DFT-r2SCAN gives tetragonal NpMn2Ge2 (I4/mmm, no. 139) a DOS at the Fermi level of 0.30 per eV per atom.
DFT-r2SCAN gives Y2MgZn6 (P-3m1) a DOS at the Fermi level of 0.66 per eV per atom.
DFT-r2SCAN predicts that orthorhombic ZrNb2Sb (Cmcm, no. 63) has a DOS at the Fermi level of 0.59 per eV per atom.
DFT-r2SCAN predicts that ScVMn4 (R3m) has a DOS at the Fermi level of 0.69 per eV per atom.
DFT-r2SCAN predicts that rhombohedral SrRuIr2Ga4 (R-3m, no. 166) has a DOS at the Fermi level of 0.38 per eV per atom.
DFT-r2SCAN predicts that tetragonal Zr2NbSi2 (P4/mbm, no. 127) has a DOS at the Fermi level of 0.36 per eV per atom.
DFT-r2SCAN predicts that Ni2Rh2GeSi (P4mm) has a DOS at the Fermi level of 0.71 per eV per atom.
DFT-r2SCAN gives tetragonal YMg4Ag5 (P4/mmm, no. 123) a DOS at the Fermi level of 0.36 per eV per atom.
r2SCAN+rVV10 predicts that monoclinic TaNb5Te12 (C2/m, no. 12) has a DOS at the Fermi level of 0.57 per eV per atom.
DFT-r2SCAN gives tetragonal VFeCo2 (P4/mmm, no. 123) a DOS at the Fermi level of 0.75 per eV per atom.
r2SCAN+rVV10 gives monoclinic AgIn3Bi (P2_1/m, no. 11) a DOS at the Fermi level of 0.40 per eV per atom.
r2SCAN+rVV10 predicts that rhombohedral NaAm3I8 (R-3m, no. 166) has a DOS at the Fermi level of 0.79 per eV per atom.
DFT-r2SCAN gives BaPdAuSn2 (P4/nmm) a DOS at the Fermi level of 0.48 per eV per atom.
DFT-r2SCAN gives cubic Y4Pd6Pt7 (Im-3m, no. 229) a DOS at the Fermi level of 0.33 per eV per atom.
DFT-r2SCAN gives monoclinic Sc4AsTe2Se (P2/m, no. 10) a DOS at the Fermi level of 0.49 per eV per atom.
DFT-r2SCAN gives tetragonal Mg2MnPd9 (P4/mmm, no. 123) a DOS at the Fermi level of 0.93 per eV per atom.
DFT-r2SCAN predicts that URuB4 (Cmmm) has a DOS at the Fermi level of 0.51 per eV per atom.
DFT-r2SCAN gives monoclinic La6Pt2AuN (P2_1/c, no. 14) a DOS at the Fermi level of 0.82 per eV per atom.
DFT-r2SCAN gives hexagonal terbium diboride (P6/mmm, no. 191) a DOS at the Fermi level of 0.30 per eV per atom.
DFT-r2SCAN gives YbGa2 (P63/mmc) a DOS at the Fermi level of 0.29 per eV per atom.
r2SCAN+rVV10 gives orthorhombic Sn3SeS3 (Cmcm, no. 63) a DOS at the Fermi level of 0.38 per eV per atom.
DFT-r2SCAN gives monoclinic Au5Sn7 (C2/m, no. 12) a DOS at the Fermi level of 0.38 per eV per atom.
DFT-r2SCAN gives tetragonal W2MoMn5B2 (P4/mbm, no. 127) a DOS at the Fermi level of 0.58 per eV per atom.
r2SCAN+rVV10 gives AgNb4P2S20 (C2/c) a DOS at the Fermi level of 0.12 per eV per atom.
DFT-r2SCAN gives orthorhombic Y7InS5 (Cmcm, no. 63) a DOS at the Fermi level of 0.51 per eV per atom.
DFT-r2SCAN predicts that rhombohedral Ni3RhS6 (R3, no. 146) has a DOS at the Fermi level of 0.24 per eV per atom.
DFT-r2SCAN predicts that hexagonal Ca2YNi6Zn9 (P6/mmm, no. 191) has a DOS at the Fermi level of 0.54 per eV per atom.
DFT-r2SCAN predicts that hexagonal V2Cr3Ge (P6_3/mmc, no. 194) has a DOS at the Fermi level of 0.37 per eV per atom.
r2SCAN+U gives rhombohedral EuCo2(AsO4)2 (R-3, no. 148) a DOS at the Fermi level of 0.12 per eV per atom.
DFT-r2SCAN gives hexagonal Sr2Mg12Zn7 (P-6, no. 174) a DOS at the Fermi level of 0.41 per eV per atom.
DFT-r2SCAN predicts that rhombohedral Mg3Ag2Al7 (R-3m, no. 166) has a DOS at the Fermi level of 0.32 per eV per atom.
DFT-r2SCAN gives Sr2CaMg6 (P6/mmm) a DOS at the Fermi level of 0.81 per eV per atom.